Task: estimate the r²SCAN shifted to the HSE06 gap result for monoclinic CaMgF4 (C2/c).
Answer: refractive index n for 589 nm light polarised at 12° to the c axis 1.42, n_b(589 nm) 1.43 and index of refraction at 27° to the a-axis for a wavelength of 589 nm 1.44

Task: estimate the r²SCAN+rVV10 shifted to the HSE06 gap result for monoclinic K2CaThS4 (P2/m).
Answer: refractive index n for 589 nm light polarised at 34° to the c axis 2.12, n_b(589 nm) 2.23 and index of refraction at 16° to the a-axis for a wavelength of 589 nm 2.24

Q: What does r²SCAN shifted to the HSE06 gap give for WO2(SeO3) (Cc)?
A: The n_b(589 nm) is 2.09, the refractive index at 589 nm nearly normal to the bc plane is 2.19 and the refractive index n for 589 nm light polarised at 8° to the c axis is 2.31.

Q: What does r²SCAN+rVV10 shifted to the HSE06 gap give for rhombohedral Tl2InNpI6 (R3)?
A: The index of refraction at 589 nm for light polarized perpendicular to the c-axis is 2.20 and the refractive index n in the crystallographic c direction at λ = 589 nm is 2.18.

Task: estimate the r²SCAN+U shifted to the HSE06 gap result for tetragonal SrCoCmO4 (I4mm).
Answer: index of refraction at 589 nm for light polarized perpendicular to the c-axis 2.36 and refractive index n in the crystallographic c direction at λ = 589 nm 2.38

Q: What does r²SCAN shifted to the HSE06 gap give for monoclinic Cs2H2P2O7 (C2/c)?
A: The index of refraction at 11° to the a-axis for a wavelength of 589 nm is 1.55, the refractive index n for 589 nm light polarised at 11° to the c axis is 1.57 and the n_b(589 nm) is 1.58.

Q: What does r²SCAN+rVV10 shifted to the HSE06 gap give for trigonal CsMgRhCl6 (P312)?
A: The index of refraction at 589 nm for light polarized perpendicular to the c-axis is 1.83 and the refractive index n in the crystallographic c direction at λ = 589 nm is 1.80.

Task: estimate the r²SCAN+rVV10 shifted to the HSE06 gap result for trigonal K2AgRhBr6 (P-3m1).
Answer: index of refraction at 589 nm for light polarized perpendicular to the c-axis 2.12 and refractive index n in the crystallographic c direction at λ = 589 nm 2.09

Q: What does r²SCAN+rVV10 shifted to the HSE06 gap give for monoclinic Ba2CaSnTe4 (P2/m)?
A: The refractive index n_a at 589 nm is 3.13, the RI (λ = 589 nm, ⊥ ab plane) is 3.22 and the n_b(589 nm) is 3.28.

Task: estimate the r²SCAN+rVV10 shifted to the HSE06 gap result for Cs2SbAs (Imm2).
Answer: refractive index n_a at 589 nm 2.92, n_b(589 nm) 2.52 and refractive index n in the crystallographic c direction at λ = 589 nm 2.97

Q: What does r²SCAN+rVV10 shifted to the HSE06 gap give for C10H6I2 (Cc)?
A: The refractive index n for 589 nm light polarised at 31° to the c axis is 2.15, the n_b(589 nm) is 2.29 and the index of refraction at 24° to the a-axis for a wavelength of 589 nm is 2.73.

Task: estimate the r²SCAN+U shifted to the HSE06 gap result for orthorhombic manganese tellurite (Pnma).
Answer: refractive index n_a at 589 nm 2.13, n_b(589 nm) 2.26 and refractive index n in the crystallographic c direction at λ = 589 nm 2.24